DFT results

When Ge3Si2 in I-4m2, #119 is calculated with MS-PBEl, the computed largest E_g near the Fermi energy is 0.792 eV and the computed HOMO-LUMO gap is 0.792 eV. Experiment gives Si0.4Ge0.6 (alloy, amorphous) an optical gap of 1.53 eV (film, hydrogenated (about 10 at.% H), E04 gap (absorption 10^4 cm-1), photothermal deflection spectroscopy).
When the (100) surface plane of In2Ba3Ge2 in Immm, #71 (11.2 Å film) is calculated with GGA-PBEsol, the D(E) averaged from about 0.2 eV below to about 0.2 eV above E_F is 1.100 states/eV per atom.
When the (110) surface plane of AuPdMg3 in Cmcm, #63 (9.0 Å film) is calculated with GGA-PBEsol, the E_surf is 1.2 J/m2.
We ran r2SCAN+D3(BJ)-ATM+SOC on Zr_Ti (site 2 of 2) in Ti3C2N in C2/m, #12 (1 in 15) and found that its D(E) averaged from about 0.4 eV below to about 0.4 eV above E_F is 0.253 states/eV per atom.